First-principles data

Crystal; Space group; System; Functional; Result
ZrTe; P-6m2; -; PBE; lowest zone-center optical phonon frequency (negative if imaginary) 195.1 cm⁻¹
Ni3CdN; #221; -; PET-OMat-S (machine-learned potential); incompressibility 183 GPa
InYNAs; #156; -; LDA; mean atomic volume 21.8 Å^3/atom
AlN; -; -0.75% (0001) biaxial strain; PET-MAD-S 1.6+D3(BJ) (machine-learned potential); "E(ε) − E(0) 1.667 meV per atom; mean in-plane normal stress in the tension-positive convention -3.516 GPa"